Calculated properties

Task: estimate the r²SCAN+rVV10 result for MAX-phase Ta$_2$GaC (-2.4% biaxial strain in the (0001) plane).
Answer: DOS near E$_F$ (about ±0.2 eV) 0.323 states/eV per atom, ΔE vs. the undeformed cell 17.41 meV per atom and average of the two in-plane principal stresses (tension taken as positive) -8.771 GPa

Task: estimate the WC result for CdSnTe2 [R-3m] (on the lattice of MgSnTe2).
Answer: DOS near E$_F$ (about ±0.2 eV) 0.291 states/eV per atom and Fermi-surface average of v$_F$ 6.451 10⁵ m/s

Task: estimate the PBEsol result for tetragonal ZrNbSe$_4$ [I$\bar{4}$m2] (-1% uniaxial strain along [001]).
Answer: DOS near E$_F$ (about ±0.2 eV) 0.383 states/eV per atom, unscreened plasma energy averaged over polarisation directions 3.110 eV, free-carrier plasma energy in the ab plane 3.383 eV, ρ × λ (directional average) 24.70 10⁻¹⁶ Ω m², ρλ perpendicular to the c-axis 21.06 10⁻¹⁶ Ω m² and ρλ product along [001] 37.79 10⁻¹⁶ Ω m²

Q: What does mBEEF give for Au2In [I4/mmm]?
A: The DOS near E$_F$ (about ±0.2 eV) is 0.308 states/eV per atom and the Fermi-surface average of v$_F$ is 11.66 10⁵ m/s.